First-principles data

Crystal	Case	Theory	Remark	Built-in bias from the top-minus-bottom electron barrier difference at zero electric displacement [V]
short-circuited W(110)/Hf0.5Zr0.5O2(001)/W(110) capacitor with a polar Pca2_1 film	8 cation planes thick, ordered alloy, bcc W strained to fit the film, abrupt single-domain model, polarization counted from cubic fluorite, with Y in place of all the outermost cations and 1/2 O removed for each outermost cation at its top interface	r2SCAN+rVV10	not checked against measurements; such voltages were far off in lab checks, mostly with the wrong sign	0.12
short-circuited Ru(0001)/Hf0.5Zr0.5O2(111)/Ru(0001) capacitor with a polar Pca2_1 film	6 cation planes thick, ordered alloy, hcp Ru strained to fit the film, abrupt single-domain model, polarization counted from cubic fluorite, with Mo in place of the metal of the electrode's first plane at its top interface	LDA on r2SCAN+rVV10 geometries	not checked against measurements; such voltages were far off in lab checks, mostly with the wrong sign	-0.54
short-circuited TiN(111)/wz-Al0.67Sc0.33N(0001)/TiN(111) heterostructure with each electrode terminated by its Ti plane	8 cation planes thick, ordered alloy with zigzag chains of the rarer cation, rock-salt TiN strained to fit the film, single domain, with Al in place of the metal of the electrode's first plane at its top interface	PBEsol on r2SCAN+rVV10 geometries	not checked against measurements; the electrode is strained by up to 5.6%; an interface reacted; such voltages were far off in lab checks, mostly with the wrong sign	-0.12